{"formula": "zinc-blende GaAs", "sg": "F-43m", "case": "vacancy of As next to interstitial H, charge +1, spin 1/2, about Cs symmetry, nucleus: As with 4 Ga at 2.45 Å, 6.22 Å from the atom with the most spin", "xc": "r2SCAN on HSE06 geometries", "remark": "this charge is never the stable one; rough, as it's sensitive to the k-mesh", "⁷⁵As NQCC [MHz]": 6.62}